At the r2SCAN with semicore states level, an O atom (bonded to 1 In, 1 Ga and 2 Zn at 1.89 to 2.20 Å) in amorphous In-Ga-Zn oxide (In:Ga:Zn = 4:2:3) (defect-free, quenched sample 1) (remark: such values missed their lab check; a learned potential made the glass) shows a quadrupole coupling C_Q of ¹⁷O of 3.03 MHz. According to r2SCAN-D4/SMD//B3LYP-D4, the aqueous cleavage of the Ge-H bond of GeH(GeH3)(OH)-H (a cluster model of germanium) by HF2⁻ (3 further explicit waters, etchant at 1 mol/L, direct path with no adduct) (remark: this method missed its lab check; ωB97M-V's barriers for Ge and SiGe are far above those from measured etch rates) has a Gibbs energy barrier at 25 °C (largest rise from the reactants or any minimum reached first) of 99.3 kJ/mol and a log10 of the Eyring rate per bond in s⁻¹ (25 °C, 1 mol/L of etchant) of -4.6. According to r2SCAN+rVV10, diffusion of the Si vacancy in bulk tetragonal MoSi2 (remark: the same calculation in r2SCAN missed its lab check) has a migration barrier of 0.59 eV. According to r2SCAN+rVV10, the reaction Si-C + H2 → Si-H + H-C of one molecule with one Si-C bond in non-crystalline SiC hydrogenated to 42 at.% H (cell formula Si40C44H60) (at one 2.1 Å bond picked for a low product, with the attacked Si bonded to 4 C, and the leaving C to 4 Si at angles of 98°, 109° and 128° to the bond, in the product) (remark: the glass is a bond-switching model) has a Bader charge of the attacked Si of 2.69 e, a Bader charge of the leaving C of -2.08 e, a Bader charge of the molecule's attacking H of -0.67 e and a Bader charge of the transferred H of 0.00 e. At the optB88-vdW//rev-vdW-DF2 level, the reaction of adsorbed H2O with adsorbed O to give 2 adsorbed OH on Mo(110) (remark: the same calculation in rev-vdW-DF2 missed its lab check; a lower minimum lies just before the saddle) shows an activation barrier from the separately adsorbed reactants of 0.25 eV. According to HSE06 (partly with r2SCAN force constants) + T-matrix and Boltzmann transport, interstitial B in bixbyite In2O3 in Ia-3 (charge +3, no free-carrier scattering, 1e20 defects/cm³) (remark: the same calculation in r2SCAN missed its lab check on dopants that give free carriers; the defect's scattering is probably a little low) has a lattice thermal conductivity at 300 K (with only the defect's force-constant change, as if it had no mass) of 9.47 W/(m K). According to r2SCAN with semicore states, an In atom (bonded to 5 O at 2.06 to 2.38 Å) in In-Ga-Zn oxide (amorphous, 3:1:1 metal atomic ratio) (pristine, quenched model 1) (remark: such values missed their lab check, which had only other elements; a learned potential made the glass) has a quadrupole coupling C_Q of ¹¹⁵In of 235 MHz. At the HSE06 level, migration of the N interstitial in rock-salt magnesia (path: the lowest for long-range travel, charge +1) (remark: the supercell may bias an open shell's anisotropy; not checked against measurements) shows a slope of the migration barrier with tensile biaxial strain in the (001) plane (minimum over orientations) of -92 meV/%, a slope of the migration barrier with tensile biaxial strain in the (001) plane (maximum over orientations) of 53 meV/%, a slope of the migration barrier with tensile strain under uniaxial stress along [110] (minimum over orientations) of -107 meV/% and a slope of the migration barrier with tensile strain under uniaxial stress along [110] (maximum over orientations) of 25 meV/%. According to DD-PBE0 on r2SCAN+rVV10 geometries, a perovskite-type SrTiO3/CaHfO3 superlattice with (001) interfaces (unstressed stack of alternating 1- and 1-cation-plane slabs, Pc) (remark: not checked against measurements) has a computed band gap of 4.60 eV. At the r2SCAN+rVV10 level, Cu_n (n = 4) on an α-cristobalite SiO2(101) slab carrying 4.9 surface NH2 groups/nm² (lowest-energy geometry found, no chemical reaction with the support) (remark: this method missed its lab check; may include a change of the surface itself; the surface is metastable, as it has a lower form; the flat form isn't level) shows a binding energy per atom against isolated adatoms (positive if bound) of 1.27 eV, an energy to detach one atom as an isolated adatom of 1.85 eV, an energy per atom relative to the bulk metal of 1.80 eV, a binding energy per atom against free atoms (positive if bound) of 2.34 eV and an energy to split into adsorbed clusters of 2 and 2 atoms of 1.11 eV. According to HSE06 ΔSCF on r2SCAN+rVV10 geometries, a Cl atom (in Cl3Hf; bonded to Hf; one of 3 alike) of the adsorbed product of the step O-H* + HfCl4 → O-HfCl3* + HCl on Ge(100)-(2×1), with one OH and one H on each dimer, and every OH on the same side of the row (coverage 0.78 per nm²) (remark: its lab check passed, but had no case like this; the product may have lower forms) has a core-level Cl 2p3/2 binding energy (from the vacuum level of the adsorbate-free surface, calibrated to one measured line) of 202.96 eV. At the LDA level, wurtzite AlN with Ga on 16.7% of the cation sites and Y on 16.7% of the cation sites (stress-free, one quasi-random Al32Ga8Y8N48 cell) shows a longitudinal sound speed along c at open circuit of 8.59 km/s.